alpha-calcium fluoride / r2SCAN+rVV10 / harmonic mean of the directional hole effective masses: 1.954 mₑ